r²SCAN predicts that ZrZnNi4 in F-43m (at 2.5 GPa) has a min. optical phonon freq. at Γ (imag. as negative) of 98.46 1/cm.